{"formula": "BaMg2LaFe intermetallic", "sg": "Imma", "case": "Imma-ordered", "xc": "LAK", "remark": "doubtful: it includes the strain energy of another functional's geometry", "formation energy per atom [eV atom⁻¹]": 0.41}
{"formula": "calcium silver bismuth phosphide Ca3Ag3BiP2", "sg": "P-6", "xc": "DFT-LDA", "formation energy per atom [eV atom⁻¹]": -0.74}
{"formula": "niobium sulfide NbS2", "sg": "P6_3/mmc", "xc": "r²SCAN+rVV10", "remark": "doubtful: it includes the strain energy of another functional's geometry", "formation energy per atom [eV atom⁻¹]": -1.27, "measured": "NbS2 (phase not stated): formation enthalpy = -356 kJ/mol (298.15 K)"}
{"formula": "NaFeO3", "sg": "R-3", "xc": "LAK", "remark": "doubtful: it includes the strain energy of another functional's geometry", "formation energy per atom [eV atom⁻¹]": -1.53}
{"formula": "PbPo", "sg": "F-43m", "xc": "RPA@r²SCAN", "formation energy per atom [eV atom⁻¹]": -0.02}
{"formula": "titanium silver selenide Ti6AgSe8", "sg": "R-3", "xc": "HSE", "formation energy per atom [eV atom⁻¹]": -1.09}
{"formula": "InB3P2Sb2", "sg": "Cmm2", "xc": "r²SCAN", "formation energy per atom [eV atom⁻¹]": 0.30}
{"formula": "MgHg3STe3", "sg": "Amm2", "xc": "GGA-PBEsol", "formation energy per atom [eV atom⁻¹]": -0.29}